First-principles data

Task: estimate the r²SCAN+rVV10 result for Rh4 adsorbed on NH2-terminated α-cristobalite SiO2(101) with 4.9 groups per nm² (lowest-energy structure lying parallel to the surface) (remark: may include a change of the surface itself; the surface is metastable, as it has a lower form; the flat form isn't level).
Answer: shortest Rh-Rh internuclear distance in the cluster 2.35 Å, closest contact with a surface N atom 2.03 Å, net Bader charge of the cluster -0.22 e, μ_spin(cluster), Hirshfeld 2.0 μB and cluster adhesion energy referenced to the unrelaxed gas-phase cluster in its supported shape (positive means bound) 2.62 eV